Calculated properties

According to HSE06+D3(BJ), trigonal SiGeBi2Te6 in P31m has a conduction-band effective mass of 0.16 mₑ.
At the HISS+SOC level, an atomically thin sheet of orthorhombic MgTeMoO6 in P21212 (1 layer) shows a conduction-band effective mass of 0.98 mₑ.
According to r²SCAN, Mg4Pb4TeS3Se4 in P1 has a conduction-band effective mass of 0.43 mₑ.
At the GGA-PBEsol level, rhombohedral InAl3As2Sb2 in R3m shows a conduction-band effective mass of 0.07 mₑ.
At the r²SCAN+D3(BJ) level, a sheet of HfTiSnS6 in R3 (1 layer) (remark: doubtful) shows a conduction-band effective mass of 0.56 mₑ.
According to r²SCAN, CaAg2GeS4 in I222 has a conduction-band effective mass of 0.27 mₑ.
According to r²SCAN+D3(BJ), Ag3ICl2Br6 in C2/m has a conduction-band effective mass of 0.26 mₑ.
At the r²SCAN level, monoclinic BaSr3Mg2Si4O14 in Cm shows a conduction-band effective mass of 0.46 mₑ.